Computed values

1. AlIn₃N₃P (space group P3m1), (11-20) slab, film 3.5 angstroms in thickness: DFT (r2SCAN) conduction band minimum below the vacuum level 3.6 eV
2. AlIn₂PSb₂ (space group I-4m2), (100) slab, film 6.6 angstroms in thickness: DFT (r2SCAN) conduction band minimum below the vacuum level 4.6 eV